DFT results

Q: What does r2SCAN+rVV10 give for Pt2Sc7Te2 in Imm2 (remark: the magnetic order is undecided)?
A: The magnetization M is 0.06 μ_B/atom.

Q: What does r2SCAN give for Co2FeO4 in Imma?
A: The ΔHf is -1.42 eV per atom.

Task: estimate the derived from the RPA on formation and cohesion (on r2SCAN's orbitals) result for Hf3ZrO8 in I-42m.
Answer: RPA formation energy per O atom -5.57 eV

Task: estimate the PBEsol result for AlC2Nb4 in P6_3/mmc.
Answer: magnetization M 0.00 μ_B/atom

Q: What does r2SCAN give for CoPtTi(111) surface in P4/nmm?
A: The surface formation energy is 1.90 J/m².

Task: estimate the r2SCAN+rVV10 result for In3SbTe2 in Immm.
Answer: modulus of rigidity 27 GPa and elastic modulus (E) 69 GPa

Q: What does r2SCAN+rVV10 give for wurtzite-derived N3PZn2?
A: The compression modulus is 200 GPa.

Q: What does HSE06 give for Ba3Sr4O7 in Immm?
A: The cell volume per atom is 18.9 Å³/atom.

Task: estimate the r2SCAN result for Ti5GeSi2 in I4/mcm.
Answer: ΔHf -0.75 eV per atom

Task: estimate the r2SCAN+rVV10 result for ordered AlSn0.5Ge0.5S3 in Fdd2.
Answer: ΔHf -0.81 eV per atom

Q: What does r2SCAN give for Ge5La8Te(310) surface in I-4?
A: The surface formation energy is 0.90 J/m².

Q: What does r2SCAN give for Ca6NbO8 in Fm-3m?
A: The mass density is 3.58 g/cc, the energy relative to competing phases is 53 meV/atom and the atomization energy per atom is 5.92 eV per atom.